## Cr on SiGe(001)
r2SCAN with HSE06 band edges results
electron Schottky barrier: 0.64 eV
hole Schottky barrier: 0.39 eV